First-principles data

Compound & Symmetry & Theory & Cell volume per atom [Å³ per atom] \\
\hline
Ag2ZnGeS2Se2 & Fmm2 & PBEsol & 22.5 \\